Calculated properties

We ran r2SCAN+D3(BJ)-ATM on the (11-20) face of ScY3C2Se2 [No. 156] (slab thickness = 5.5 Å) and found that its E_vac − E_VBM is 3.7 eV.
When Sn2Pt4LaCa [No. 187] is calculated with r2SCAN, the DOS within ~0.4 eV of EF is 0.473 states/eV per atom.
When Si replacing P (SiP) (site 1 of 2) in CoBaP2O7 [No. 2] (substituted fraction x = 1/12) is calculated with r2SCAN (remark: doubtful), the energy of substitution is 0.1 eV.
We ran PBEsol on a neutral S-on-Ge antisite in Y6Ge2Se3S [P-1] (36-atom cell, from the pure elements) and found that its ΔEf is -2.2 eV.
When the (11-20) face of CrTiC [No. 160] (slab thickness = 5.9 Å) is calculated with PBEsol, the E_vac − EF is 3.4 eV.
When a neutral W vacancy (Vac_W) (4-fold site) in V2W2S5Te3 [No. 6] (24 atoms per supercell) is calculated with rVV10, the DOS within ~0.4 eV of EF is 0.600 states/eV per atom.
We ran PBEsol on a neutral Al vacancy (VAl) (site 1 of 3) in Al3CuAgPt [No. 25] (24 atoms per supercell) and found that its DOS within ~0.4 eV of EF is 0.393 states/eV per atom.
We ran PBEsol0 on Bi6Se4S2Te3 [Cm] (remark: doubtful: it includes the strain energy of another functional's geometry) and found that its formation energy referenced to the R-3m phases of Bi2Se2Te and Bi2S2Te is 0.683 meV per atom.